Calculated properties

aqueous-phase [WO2(C6H4NO2)(OH)2]−, distorted octahedral, singlet, ligand bound by 1 carboxyl O and 1 ring N; ligand, in any protonation state: picolinate; B3LYP-D4/C-PCM with no outer waters; harmonic wavenumber of the highest-frequency mode: 3809 cm⁻¹
aqueous [LaF2(OH)(H2O)5], distorted square antiprismatic, singlet; B3LYP-D4/C-PCM with no outer waters; harmonic wavenumber of the highest-frequency mode: 3840 cm⁻¹